Computed values

According to DFT-r2SCAN, Cu4MnDyP3 (#62) has a volume of 14.2 Å³/atom.
At the DFT-r2SCAN level, PtPdSi (#189) shows a permittivity at 633 nm (ε1) of -6.1 and a permittivity at 633 nm (ε2) of 25.
According to DFT-r2SCAN, GaInCa3 (#63) has an elastic constant (C11) of 64.2 GPa, an elastic constant (C12) of 24.4 GPa, an elastic constant (C13) of 5.1 GPa, an elastic constant (C22) of 36.3 GPa, an elastic constant (C23) of 24.8 GPa and an elastic constant (C33) of 64.9 GPa.
At the DFT-r2SCAN level, In4Pt3RhBa2 (#115) shows a volume of 24.2 Å³/atom.
According to DFT-r2SCAN, MnSr4N4 (#62) has a hole mass (along c) of 17 m_e and a hole mass (along b) of 22 m_e.
According to r²SCAN + spin-orbit coupling, Sc2Se3O10 (#14) has a valence spin splitting of 0.00 meV, a valence spin splitting coefficient α of 0.00 eV Å, a conduction spin splitting of 0.00 meV and a conduction spin splitting coefficient α of 0.00 eV Å.
According to DFT-r2SCAN, PuFeTlO6 (#163) has an electron density of states mass of 7.5 m_e, an effective density of conduction states at 300 K of 5.2e+20 per cm³, a distance to the next conduction band of its spin of 0.01 eV, a hole mass of 4.0 m_e, a hole density of states mass of 6.0 m_e and an effective density of valence states at 300 K of 3.6e+20 per cm³.
At the DFT-r2SCAN level, YbPtC2O6 (#2) shows a magnetic moment of 0.00 μB/atom.
At the r²SCAN+rVV10 shifted to the HSE06 gap level, Ag2CePbBr8 (#2) shows a refractive index at long wavelengths of 2.22, an electronic permittivity of 4.91, a refractive index at 589 nm of 2.32, a birefringence at long wavelengths of 0.231, a birefringence at 589 nm of 0.525 and an onset of direct absorption at 1 per μm of 1.57 eV.
At the r²SCAN+rVV10 level, Ca3GeCl8 (#166) shows a mean Bader charge (Ca) of 1.60 e, a mean Bader charge (Ge) of 1.19 e and a mean Bader charge (Cl) of -0.75 e.
Experimentally, ZrGeO4 (I41/a) has a bulk modulus of 238 GPa. According to DFT-r2SCAN, ZrGeO4 (I41/amd) has a gap slope with pressure of 32.2 meV/GPa, a calculated gap slope with log volume of -6.75 eV, a calculated least direct gap slope with log volume of -6.75 eV and a hydrostatic bulk modulus of 210 GPa.
At the r²SCAN+rVV10 level, TaCuK2Se4 (#70) shows an elastic constant (C44) of 4.5 GPa, an elastic constant (C55) of 6.6 GPa and an elastic constant (C66) of 13.0 GPa.
At the DFT-r2SCAN level, NiPt2S4 (Fd-3m) shows a field gradient Vzz (Ni) of 0.00 ×10²¹ V/m², a field gradient Vzz (S) of -1.39 ×10²¹ V/m², a field gradient's asymmetry (S) of 0.00, a quadrupole coupling size (S) of 2.33 MHz and a highest NQR line (S) of 1.16 MHz.
According to r²SCAN+rVV10, RhNaCl4 (#15) has an electron density of states mass of 10 m_e, an effective density of conduction states at 300 K of 7.9e+20 per cm³, a distance to the next conduction band of 0.00 eV, a hole mass of 5.7 m_e, a hole density of states mass of 9.1 m_e and an effective density of valence states at 300 K of 6.9e+20 per cm³.
According to DFT-r2SCAN, MgPt2Al (P4/mmm) has a formation energy of -1.03 eV/atom.
According to DFT-r2SCAN, Mo3W4 (#139) has a nearest neighbours (Mo–Mo) of 2.73 Å and a nearest neighbours (W–Mo) of 2.74 Å.